monoclinic hafnia, W_Hf-Sn_Hf, charge -1, spin 1/2, about C1 symmetry, nucleus: Hf with 7 O at 2.05 to 2.24 Å, 3.4 Å from the atom with the most spin by DD-PBE0 on HSE06 geometries (remark: hardly checked against measurements for such a metal; this charge is never the stable one; may be spin-contaminated; the isotropic part lacks core polarization) => ¹⁷⁷Hf Fermi contact hyperfine interaction 16.1 MHz, ¹⁷⁷Hf anisotropic hyperfine parameter b (A∥ = a + 2b) 0.50 MHz
HfZrO4 (Pc), Rh on Hf's site, polar orthorhombic phase, Hf and Zr in alternate (001) planes, charge 0, spin 1/2, about C1 symmetry, nucleus: Hf with 7 O at 2.02 to 2.35 Å, 3.44 Å from the atom with the most spin by HSE (remark: hardly checked against measurements for such a metal; the isotropic part lacks core polarization) => ¹⁷⁷Hf Fermi contact hyperfine interaction 2.48 MHz, ¹⁷⁷Hf anisotropic hyperfine parameter b (A∥ = a + 2b) 0.52 MHz
hafnium orthosilicate (I4_1/amd), P_Si-F_O, charge +1, spin 1/2, about Cs symmetry, nucleus: Hf with 7 O at 2.09 to 2.26 Å and 1 F at 2.22 Å, 3.52 Å from the atom with the most spin by HSE (remark: this charge is never the stable one; the isotropic part lacks core polarization) => ¹⁷⁷Hf Fermi contact hyperfine interaction 16.2 MHz, ¹⁷⁷Hf anisotropic hyperfine parameter b (A∥ = a + 2b) 1.62 MHz
wurtzite AlN (P63mc), Hf on Al's site, charge 0, spin 1/2, about Cs symmetry, nucleus: Hf with 5 N at 2.02 to 2.94 Å, part of the defect and with the most spin by HSE (remark: hardly checked against measurements for such a metal; the orbital term is left out, and may be large; the isotropic part lacks core polarization) => ¹⁷⁷Hf Fermi contact hyperfine interaction 116 MHz, ¹⁷⁷Hf anisotropic hyperfine parameter b (A∥ = a + 2b) 25.2 MHz
InGaZnO4 (P2/m), Hf on In's site next to Li on Zn's site, Ga and Zn ordered in rows, charge +1, spin 1/2, on the In site with 6 O at a mean 2.19 Å, about C1 symmetry, nucleus: Hf with 7 O at 2.05 to 2.36 Å, part of the defect, 4.34 Å from the atom with the most spin by r2SCAN on HSE06 geometries (remark: the isotropic part lacks core polarization) => ¹⁷⁷Hf Fermi contact hyperfine interaction -1.69 MHz, ¹⁷⁷Hf anisotropic hyperfine parameter b (A∥ = a + 2b) 0.12 MHz
θ-aluminum oxide (C2/m), Vac_Al-Hf_Al, charge -1, spin 1/2, on the Al site with 4 O at a mean 1.77 Å and the Al site with 6 O at a mean 1.93 Å, about Cs symmetry, nucleus: Hf with 6 O at 1.98 to 2.17 Å, part of the defect, 6.58 Å from the atom with the most spin by HSE (remark: the isotropic part lacks core polarization) => ¹⁷⁷Hf Fermi contact hyperfine interaction -0.02 MHz, ¹⁷⁷Hf anisotropic hyperfine parameter b (A∥ = a + 2b) 0.01 MHz